compound & symmetry & case & theory & remark & result \\
\hline
ScPt6Al & P4/mmm, #123 & - & r²SCAN & - & electrical resistivity at 300 K 22.2 μΩ cm \\
Cu2CdSiSe2Te2 & C2, #5 & - & GGA-PBEsol & - & frequency of the lowest Γ-point optical mode (negative values denote imaginary frequencies) 43.18 cm^-1 \\
NaBTiO4 & I-4, #82 & - & HSE & - & frequency of the lowest Γ-point optical mode (negative values denote imaginary frequencies) 123.2 cm^-1 \\
WMn2Pt & P4/mmm, #123 & +0.8% uniaxial strain along [110] & PET-OMat-S (machine-learned potential) & - & frequency of the lowest Γ-point optical mode (negative values denote imaginary frequencies) 103.0 cm^-1 \\
Rb2TeBr4I2 & C2/m, #12 & - & LDA & - & electron band mass 0.44 m0 \\
TiV2Si2C5 & P3m1, #156 & on the lattice of TiNb2Si2C5 & r2SCAN+SOC & - & N(E) within ~0.2 eV of EF 0.486 states/eV per atom \\
D022 TaNi3 & - & -3.6% biaxial strain in the (001) plane, other dimensions held & LDA+SOC & - & N(E) within ~0.2 eV of EF 0.341 states/eV per atom; avg. Fermi velocity vF 4.650 10⁵ m/s \\
Pb6SSeTe4 & P3m1, #156 & - & rVV10 & - & incompressibility 44 GPa \\
BeZn4Se5 & R3m, #160 & - & r2SCAN+D3(BJ)-ATM & - & electron band mass 0.15 m0 \\
Fe4CoNi & P2/m, #10 & - & SevenNet-l3i5 (machine-learned potential) & - & maximum zone-centre phonon frequency ω_max of the modelled cell 298.6 cm^-1 \\
Ba3PbSn2O9 & P-3m1 & - & optB86b-vdW & doubtful: it includes the strain energy of another functional's geometry & formation energy from the elements -2.28 eV per atom \\
beta-NiMn & - & +4.5% uniaxial strain along [001], other dimensions held & PET-OMat-S (machine-learned potential) & - & strain energy 12.83 meV atom⁻¹; applied uniaxial stress (σ > 0 for tension) 7.088 GPa \\
CsRb3Au2Bi2 & Pm & - & r2SCAN+D3(BJ)-ATM & - & electron band mass 0.24 m0 \\
Zr3SnSe8 & R-3m & - & MACE-MPA-0 (machine-learned potential) & doubtful: it includes the strain energy of another functional's geometry & E_mix (ref. SnSe2 and ZrSe2, both R-3m) 43.59 meV atom⁻¹ \\
Ti2Nb3CN4 & P-6m2, #187 & - & LDA & - & N(E) within ~0.2 eV of EF 0.527 states/eV per atom \\
Mo6IrPt & Pm-3, #200 & - & r2SCAN+rVV10 & doubtful: it includes the strain energy of another functional's geometry & formation energy from the elements -0.09 eV per atom \\
Cd3ZnSe4 & R3m & on the lattice of Cd3ZnS4 & r²SCAN & - & calculated min. direct gap 1.369 eV \\
B2CS & I-42d, #122 & - & GW (G₀W₀@HSE06) & - & calculated min. direct gap 2.577 eV \\
SrCdAsI & R-3m, #166 & -2% biaxial strain in the (0001) plane & r2SCAN+D3(BJ) & - & perpendicular strain ε⊥ along the (0001) normal 1.409 % \\
MgZrN2 & I4_1/amd, #141 & -2% biaxial strain in the (001) plane & HSE & - & calculated band gap 1.69 eV \\
SrLa2SnO6 & R-3, #148 & -3% uniaxial strain along [11-20] & GGA-PBEsol & - & εs 19.9 \\
CsH2As & C2, #5 & - & HISS+SOC & - & calculated band gap 2.55 eV \\
MoRu & Pm-3m & - & MS0 & - & net magnetic moment μ 0.52 Bohr magnetons per atom \\
ScInSb2S6 & R3m, #160 & +3% biaxial strain in the (0001) plane, other dimensions held & rVV10 & - & strain energy 16.91 meV atom⁻¹; mean in-plane stress σ∥ (positive = tensile) 3.564 GPa \\